Computed values

6H-SiC (space group #186), +1.6% biaxial strain in the (0001) plane, other dimensions held | PBE | energy relative to the unstrained cell 8.670 meV/atom | mean in-plane stress, positive in tension 8.763 GPa
trigonal TaNbAl10 (space group #149), +2.25% biaxial strain in the (0001) plane | r2SCAN | energy relative to the unstrained cell 9.174 meV/atom | mean in-plane stress, positive in tension 4.043 GPa